Computed values

| crystal | case | functional | remark | lowest formation energy plus long-range migration barrier (charge +1) [eV] |
|---|---|---|---|---|
| H_i defect in amorphous In-Al-Zn oxide, cation ratio In:Al:Zn = 3:1:2 | 154-atom sample no. 3, Fermi level at the conduction band minimum, against ½H2 | HSE06 (relaxed in HSE06) | a learned potential made the glass; the activation energy is too high, to judge by measurements on In-Ga-Zn oxides | 0.31 |
| hydrogen interstitial (H_i) in amorphous Ga-Zn oxide with Ga:Zn = 1:1 | 162-atom sample no. 7, Fermi level at the conduction band minimum, against ½H2 | HSE06 | a learned potential made the glass; the activation energy is too high, to judge by measurements | 0.82 |